Computed values

Within r2SCAN+rVV10, SiCl<sub>4</sub> on an initially clean (110) surface of GaAs (molecular adsorbate, areal density 0.74 nm⁻²) (remark: at best metastable, as a reacted form is lower in r2SCAN+rVV10) is found to have a shortest nonbonded Cl···Ga distance between adsorbate Cl and surface Ga of 3.12 Å and a maximum adsorption-induced Si–Cl bond length change of 0.015 Å.